First-principles data

DFT-PBEsol gives NaAgB2C2 (space group P-3m1, trigonal) an average volume per atom of 9.6 Å³ per atom. DFT (LDA) gives TiSnS4 (space group Imma) an average volume per atom of 20.4 Å³ per atom.